formula, case, theory, remark, concentration of defects at which the phonon thermal conductivity at 300 K falls by 10% [cm^-3], concentration of defects at which the phonon thermal conductivity at 300 K falls by 50% [cm^-3]
β-silicon carbide, "molybdenum-for-silicon substitution, neutral, 2 unpaired electrons", PBEsol (partly with r²SCAN force constants) + T-matrix and Boltzmann transport, "the same calculation in r2SCAN missed its lab check; leaves out scattering by the defect's spin or reorientation; may not be converged in the phonon mesh; from a small supercell, whose images affect the defect strongly", 1.9e+18, 5.8e+19